| Formula | Space group | Case | Functional | Remark | Result |
|---|---|---|---|---|---|
| rhombohedral LaK₃Br₆(112̄0) slab | R3̄, no. 148 | 4.1 Å thick | PBEsol | - | surface energy per unit area 0.24 J/m2 |
| BiSbSeTe2 | Cm | - | r2SCAN+D3(BJ) | - | mean interlayer distance 10.12 angstrom |
| NiAu5 | C2/m | (100) surface, 17.5 Å film | PBEsol | - | surface energy per unit area 1.17 J/m2 |
| rhombohedral Zn₄KP₃(112̄0) slab | R3̄m, no. 166 | 10.0 Å thick | LDA | - | calculated minimum direct band gap 0.645 eV |
| rhombohedral Pt₆Ba₂BSb | R3̄m, no. 166 | neutral V_Pt, relative to the pure elements, supercell of 30 atoms | rev-vdW-DF2 | doubtful: it includes the strain energy of another functional's geometry | formation energy 0.60 eV |
| hexagonal GaAuCr₄C₂ | P6̄m2, no. 187 | - | MACE-MPA-0 (machine-learned potential) | - | lowest zone-centre optic mode frequency (negative when imaginary) 50.19 cm⁻¹ |
| tetragonal Zn₂Pd₉Pt | P4/mmm, no. 123 | Ag_Pd (site 1 of 4), 1 out of 36 | PBEsol | - | substitution energy E_sub 0.13 eV |
| Ti2MoAl3 | - | (100) film, about 8 Å thick (on the ordered crystal's own axes), with Ge for the outermost Al | TM | - | near-Fermi-level density of states (DOS, window half-width ≈ 0.2 eV) 0.652 states/eV per atom |
| monoclinic Al₂ZnTi₅ | C2/m, no. 12 | Cd_Al, 1 out of 8 | LDA | - | near-Fermi-level density of states (DOS, window half-width ≈ 0.4 eV) 1.030 states/eV per atom |
| orthorhombic Pt₂Ta₂SiGe | Pmn2₁, no. 31 | - | SevenNet-0 (machine-learned potential) | - | mean atomic volume 15.9 Å^3/atom |
| rhombohedral Ge₄S₂SeTe(112̄0) slab | R3m, no. 160 | 5.9 Å thick | HSE06 | - | calculated energy gap 1.29 eV |
| Ga2AsSb | P3m1 | - | r2SCAN | - | a-axis lattice constant 4.170 angstrom; lattice parameter c 13.73 angstrom |
| orthorhombic Pt₆Ge₃Si(010) slab | Amm2, no. 38 | 3.5 Å thick | r2SCAN | - | valence band maximum below the vacuum level 5.06 eV |
| rhombohedral GeSi₅ | R3, no. 146 | neutral Hᵢ, 48-atom simulation cell, Si-rich chemical potentials | HSE06 | doubtful: it includes the strain energy of another functional's geometry | formation energy 1.86 eV |
| monoclinic Mn₆W₂MoSi₃ | C2/m, no. 12 | - | BEEF-vdW | - | mean atomic volume 12.2 Å^3/atom |
| trigonal YBa₂S₃ | P3̄m1, no. 164 | - | PBEsol | without LO-TO splitting | maximum zone-center phonon frequency (no LO-TO splitting) 254 cm⁻¹ |